Calculated properties

DFT (PBE) gives monoclinic Hf₅N₅O₂ (C2/m) ((001) biaxial strain, ε = -1.6%) a D(E) averaged from about 0.4 eV below to about 0.4 eV above EF of 0.103 states/eV per atom, a total energy per atom referenced to zero strain of 10.33 meV/atom and an average in-plane stress (tensile positive) of -8.833 GPa.

r2SCAN+rVV10 gives monoclinic Sn₄SeTe₇ (Pm) (in the unit cell of W₄SeTe₇) a D(E) averaged from about 0.4 eV below to about 0.4 eV above EF of 0.382 states/eV per atom.

DFT (PBE) gives Ga6PNAs3Sb (Cm) (-1% biaxial strain in the (010) plane) a D(E) averaged from about 0.4 eV below to about 0.4 eV above EF of 0.086 states/eV per atom, a total energy per atom referenced to zero strain of 1.885 meV/atom and an average in-plane stress (tensile positive) of -1.440 GPa.

PW91 predicts that TaNb3S8 (P2/m) has a D(E) averaged from about 0.4 eV below to about 0.4 eV above EF of 0.560 states/eV per atom.

DFT-LDA predicts that trigonal Si₆CGe₅ (P3m1) ((0001) biaxial strain, ε = -3%) has a D(E) averaged from about 0.4 eV below to about 0.4 eV above EF of 0.103 states/eV per atom.

DFT (PBEsol) gives monoclinic Si₇C₆Ge (Cm) (under 2 GPa) a D(E) averaged from about 0.4 eV below to about 0.4 eV above EF of 0.161 states/eV per atom.

DFT (PBE) predicts that orthorhombic Hf₂GeNbO₈ (Pmm2) (remark: doubtful) has a D(E) averaged from about 0.4 eV below to about 0.4 eV above EF of 0.201 states/eV per atom.

AM05 gives hexagonal HfZr₂N₃ (hafnium zirconium nitride) (P6̄m2) (+1% biaxial (0001) strain at constant perpendicular cell length) a D(E) averaged from about 0.4 eV below to about 0.4 eV above EF of 0.244 states/eV per atom.

DFT (PBEsol) predicts that Mg2CdAsP (Pmm2) (-3.6% uniaxial strain along [010]) (remark: doubtful: the average over energy may be far from the value at the Fermi level itself, and can even change the other way) has a D(E) averaged from about 0.4 eV below to about 0.4 eV above EF of 0.151 states/eV per atom.

rSCAN predicts that Y2CoAl8 (P4/mmm) (at 5 GPa) has a D(E) averaged from about 0.4 eV below to about 0.4 eV above EF of 0.287 states/eV per atom.

PBE+D4 predicts that klockmannite CuSe (P6₃/mmc) ((0001) biaxial strain, ε = +1%) has a D(E) averaged from about 0.4 eV below to about 0.4 eV above EF of 0.357 states/eV per atom.

r2SCAN+SOC gives trigonal Y₃Sc₂InAs₆ (yttrium scandium indium arsenide) (P3m1) a D(E) averaged from about 0.4 eV below to about 0.4 eV above EF of 0.136 states/eV per atom.